Calculated properties

Compound, Symmetry, Theory, Result
NaPuO3, No. 62, r²SCAN, magnitude of the Pu spin magnetic moment with spin-orbit coupling 2.56 μ_B; total spin moment (SOC included) 2.84 μB per formula unit
Tl2ReBr2F4, No. 12, r2SCAN+rVV10, magnitude of the Re spin magnetic moment with spin-orbit coupling 1.38 μ_B
CrMn6SnN2, No. 123, r²SCAN, magnitude of the Cr spin magnetic moment with spin-orbit coupling 2.44 μ_B; total spin moment (SOC included) 4.57 μB per formula unit
Sr2US4, No. 55, r2SCAN+rVV10, magnitude of the U spin magnetic moment with spin-orbit coupling 1.78 μ_B; total spin moment (SOC included) 1.89 μB per formula unit